According to Boltzmann equation in the hybrid HSE06, In₂BaP₂ [P2₁/m, monoclinic] has a proportion of lattice thermal conductivity due to interband phonon tunnelling at room temperature (Boltzmann transport, HSE06) of 4.89 %, a κ_L anisotropy (max/min) at room temperature from the HSE06 phonon BTE of 3.10, a smallest eigenvalue of κ_lat (HSE06, phonon BTE, T = 300 K) of 1.36 W/(m·K), an average phonon broadening relative to mode frequency at room temperature from the BTE with the HSE06 hybrid functional of 1.12 % and an average lattice thermal conductivity at room temperature (HSE06) of 2.6 W/(m·K). At the Boltzmann equation in the hybrid HSE06 level, ZrGd₂O₅ [Cmcm, orthorhombic] shows a proportion of lattice thermal conductivity due to interband phonon tunnelling at room temperature (Boltzmann transport, HSE06) of 3.52 % and an average phonon broadening relative to mode frequency at room temperature from the BTE with the HSE06 hybrid functional of 2.02 %.